{"compound": "BaMgGa", "space_group": "P4/nmm", "system": "Cd substituting for Ga, 1 in 8", "method": "optPBE-vdW", "density of states within about 0.4 eV of the Fermi level [states/eV per atom]": 0.764}